| formula | theory | remark | result |
|---|---|---|---|
| amorphous As19Ge7Sb7Se67 | r2SCAN+D3 | a learned potential made the glass | calculated band gap (tail states excluded) 1.71 eV |
| Si-K-B-P-O glass (cation ratio Si:K:B:P = 52:30:10:8) | r2SCAN+rVV10 | a learned potential made the glass | density 2.289 g cm⁻³; modulus of elasticity 35.5 GPa; average coordination number of the cations 4.78; average bond length d$_{avg}$ 2.139 Å; formation energy E$_{f}$ -2.74 eV/atom |
| Ta-Zr-Ge-O glass (cation ratio Ta:Zr:Ge = 40:40:20) | r2SCAN with HSE06's shift | a learned potential made the glass | calculated Tauc optical gap 4.95 eV; index of refraction (n) for 633 nm light 2.059 |
| IGZO glass (In:Zn:Ga = 69:17:14) | r2SCAN with HSE06's shift | a learned potential made the glass | index of refraction (n) for 633 nm light 2.113 |
| Si-Y-Ca-O glass (cation ratio Si:Y:Ca = 52:38:10) | r2SCAN+rVV10 | a learned potential made the glass | density 3.675 g cm⁻³; modulus of elasticity 89.7 GPa; average coordination number of the cations 5.19; average bond length d$_{avg}$ 2.046 Å; formation energy E$_{f}$ -3.37 eV/atom |
| amorphous As29Sb11S60 | a learned potential | - | density 3.257 g cm⁻³; atomic number density 36.08 atoms/nm³; mean number of nearest neighbours per atom 2.416 |
| amorphous Hf65Si35 oxynitride with 50% N | r2SCAN | a learned potential made the glass | zero-frequency dielectric constant 18.5 |
| amorphous Hf71La29 oxynitride with 44% N | r2SCAN+rVV10 | a learned potential made the glass | density 8.696 g cm⁻³; modulus of elasticity 120 GPa; average coordination number of the cations 5.98; average bond length d$_{avg}$ 2.258 Å; formation energy E$_{f}$ -2.81 eV/atom |
| Zn-Ge-W-O glass (cation ratio Zn:Ge:W = 56:24:20) | r2SCAN | a learned potential made the glass | zero-frequency dielectric constant 12.5 |
| amorphous Si59.5Al40.5 oxynitride with 20% N | a learned potential | - | density 2.644 g cm⁻³; atomic number density 78.92 atoms/nm³; average coordination number of the cations 4.097 |
| amorphous Si54B36P10 oxide | r2SCAN+rVV10 | a learned potential made the glass | density 2.120 g cm⁻³; modulus of elasticity 46.9 GPa; average coordination number of the cations 3.67; average bond length d$_{avg}$ 1.536 Å; formation energy E$_{f}$ -2.73 eV/atom |
| cobalt-iron-boron glass (34 at.% Co, 34 at.% Fe and 32 at.% B) | r2SCAN | a learned potential made the glass | density 7.550 g cm⁻³; mean number of nearest neighbours 11.9; average bond length d$_{avg}$ 2.366 Å; formation energy E$_{f}$ -0.0424 eV/atom |